| compound | symmetry | system | method | remark | result |
|---|---|---|---|---|---|
| CaLaTeSe | P4/mmm | 3 + 3 superlattice | vdW-DF-cx | - | density of states within about 0.4 eV of the Fermi energy 0.379 states/eV per atom |
| Ti2W2Co2CuAg | Pm | 2 + 2 superlattice | HSE06 hybrid DFT | - | density of states within about 0.4 eV of the Fermi energy 0.484 states/eV per atom |
| Hf4InGaC2 | P-3m1 | 3 + 3 superlattice | GGA-PBEsol | - | density of states within about 0.4 eV of the Fermi energy 0.295 states/eV per atom |
| ZrTe | P-6m2 | - | r2SCAN meta-GGA | - | density of states within about 0.4 eV of the Fermi energy 0.233 states/eV per atom |
| Cu2GeS3 | Imm2 | - | GGA-PBEsol | - | density of states within about 0.4 eV of the Fermi energy 0.136 states/eV per atom |
| YRh | P63/mmc | - | r²SCAN+rVV10 | - | density of states within about 0.4 eV of the Fermi energy 0.399 states/eV per atom |
| Li2Au2Ni | Pmmn | 2 + 2 superlattice | DFT-LDA | doubtful: the average over energy may be far from the value at the Fermi level itself, and can even change the other way | density of states within about 0.4 eV of the Fermi energy 0.648 states/eV per atom |
| Zr2TeSe | P21/c | 2 + 2 superlattice | GGA-PBEsol | - | density of states within about 0.4 eV of the Fermi energy 0.447 states/eV per atom |
| TiZnMg2 | P4/mmm | - | r2SCAN meta-GGA | - | density of states within about 0.4 eV of the Fermi energy 0.747 states/eV per atom |
| CoRhPt4 | Cmme | 2 + 2 superlattice | GGA-PBEsol | - | density of states within about 0.4 eV of the Fermi energy 1.252 states/eV per atom; spin polarization near the Fermi level -16.13 %; largest on-site spin moment 2.007 μB |
| FeCoNi2 | P4/mmm | - | HSE06 hybrid DFT | - | density of states within about 0.4 eV of the Fermi energy 0.332 states/eV per atom; spin polarization near the Fermi level -40.71 %; largest on-site spin moment 3.369 μB |
| ZrPt2Ga | P63/mmc | - | GGA-PBEsol | - | density of states within about 0.4 eV of the Fermi energy 0.434 states/eV per atom |